r2SCAN predicts that the 197Au Mössbauer resonance in Zr₄AuSnC₂ (space group P6̄m2) has an Au Mössbauer ΔEQ of -3.26 mm/s, a zz component of the Au electric-field-gradient tensor in its principal axis system of -30.8 ×10²¹ V/m² and an electric field gradient asymmetry η at the gold nucleus of 0.00.
r2SCAN gives Ba₄CaAg (space group P4/mmm) an unscreened plasma frequency of 1.90 eV, a Fermi-surface rms average of vF of 3.56 ×10⁵ m/s, a product of electrical resistivity ρ and carrier mean free path λ of 50.1 ×10⁻¹⁶ Ω m², a lowest plasma frequency ωp of 0.99 eV, an ωp,max of 2.22 eV and a ρ0λ along the best axis of 36.4 ×10⁻¹⁶ Ω m².
r²SCAN+rVV10 predicts that MgMnSe₂ (space group R3m) has a vibrational free energy F_vib at T = 200 K of 6 meV/atom.
r2SCAN gives Tb₂Co₇B₃ (space group P6/mmm) a (ρλ)_max (worst transport axis) of 31.1 ×10⁻¹⁶ Ω m² and a spin polarization of the current of 23 %.
r2SCAN gives La₆GeN₄ (space group Cmcm) a total magnetic moment per atom of 0.00 μB/atom.
HSE06 gives a Ge vacancy defect in Ag₂CdGeTeSe₃ (space group Cm) a (1+/0) charge transition level above the VBM of 0.62 eV and a (1+/0) charge transition level below the CBM of 0.07 eV.
r²SCAN+rVV10 shifted to the HSE06 gap predicts that K₂Tl₂S₃ (space group C2/m) has an optical constant n at 589 nm of 2.28.
r²SCAN with HSE06 band edges gives In on Al's site in InAlN2 (space group I-42d) (in equilibrium with the phases into which the crystal would decompose) a formation energy at the VBM for charge state +1 of 0.57 eV and a formation energy at the VBM for charge state 0 of 0.35 eV.
r²SCAN+rVV10 predicts that Ba₄HgI₅ (space group Immm) has a zz component of the Hg electric-field-gradient tensor in its principal axis system of -3.64 ×10²¹ V/m², an electric field gradient asymmetry η at the mercury nucleus of 0.40, a magnitude of e²qQ/h at the Hg site of 34.0 MHz and a highest ν_NQR(Hg) of 17.5 MHz.
r2SCAN predicts that BaGaSnH (space group P3m1) (at 600 K) has a Γ_4ph as a percentage of Γ_total for heat-carrying phonons of 25.
r2SCAN predicts that Sc₂Ir₅GeSi₂ (space group P4/mbm) has an electric field gradient asymmetry η at the silicon nucleus of 0.24.
r²SCAN+rVV10 gives Ba₂AuUS₅ (space group Cmc2₁) a zz component of the Au electric-field-gradient tensor in its principal axis system of 30.1 ×10²¹ V/m², an electric field gradient asymmetry η at the gold nucleus of 0.77, a magnitude of e²qQ/h at the Au site of 399 MHz and a highest ν_NQR(Au) of 218 MHz.
r²SCAN+rVV10 gives BaCa₃Pt (space group I4mm) a zz component of the Pt electric-field-gradient tensor in its principal axis system of 8.18 ×10²¹ V/m² and an electric field gradient asymmetry η at the platinum nucleus of 0.00.
r²SCAN + SOC gives Cr8Fe (space group I4/mmm) a magnetocrystalline anisotropy energy per unit volume of -0.055 MJ/m³ and a MCA energy of -0.0049 meV per magnetic atom.
HSE06 + SOC predicts that SrMg₅Sb₄ (space group P3̄m1) has a Seebeck coefficient at zero doping and 600 K with 1/τ(E) ∝ DOS(E) of 304 uV/K and a Seebeck coefficient at zero doping and 900 K with 1/τ(E) ∝ DOS(E) of 102 uV/K.
r²SCAN+rVV10 gives the 197Au Mössbauer resonance in Cs₈AuI₃Br₄ (space group R3̄m) an Au Mössbauer ΔEQ of 0.14 mm/s, a zz component of the Au electric-field-gradient tensor in its principal axis system of 1.33 ×10²¹ V/m² and an electric field gradient asymmetry η at the gold nucleus of 0.00.
r²SCAN + SOC predicts that electron carriers in BaCu₂P₄ (space group Fddd) (remark: The undoped crystal's own electrons and holes change the coefficient by 10 μV/K or more up to 10²¹ per cm³ at 300 K, up to 10²¹ at 600 K and up to 10²¹ at 900 K, and the second set's often at heavier doping and lower temperature too. Those values, of which some even have their sign reversed, hang on the overlap, and on giving electrons and holes the same relaxation time. r2SCAN can close a real gap. HSE06 gives these bands no gap) has a S (300 K, doping 1e+19 cm⁻³) of -1 uV/K.
DD-RSH-CAM predicts that N on C's site in 3C-SiC (space group F-43m) (remark: further charges may be stable) has a (1+/0) charge transition level above the VBM of 2.41 eV. As measured, SiC (3C, F-43m) has a defect level below the conduction band of 0.053 eV (for N, donor, optical ionisation energy).
r2SCAN gives SrAg₂AsS₄ (space group I222) a total magnetic moment per atom of 0.00 μB/atom.
r²SCAN+rVV10 gives PaN (110) on a Pd₂Si (101̄0) substrate an ideal work of separation of 2.51 J/m², a shortest nearest-neighbour distance across the interface of 2.29 angstrom and an interfacial contact potential of -1.87 eV.
r2SCAN gives CaGeN₂ (space group Pna2₁) an upper bound on the ideal switching field of 38.4 MV/cm.
r²SCAN + SOC predicts that electron carriers in Y₄Si₂O₇S₃ (space group I4₁/amd) has a S (600 K, doping 1e+21 cm⁻³) of -43 uV/K.
r²SCAN+rVV10 predicts that La₆ReCl₁₀ (space group P1) has a La 5d electron count per atom (filled states) of 1.7, a DOS-weighted average of E − E_VBM over occupied La 5d states of -3.23 eV, a La 4f electron count per atom (filled states) of 0.2, a DOS-weighted average of E − E_VBM over occupied La 4f states of -2.63 eV, a Re 5d electron count per atom (filled states) of 6.0 and a DOS-weighted average of E − E_VBM over occupied Re 5d states of -1.51 eV.
r²SCAN with HSE06 band edges predicts that Pb on Bi's site in RbBiCr4O14 (space group P21/c) (in equilibrium with the phases into which the crystal would decompose) has an E_form (EF at midgap) of 0.66 eV.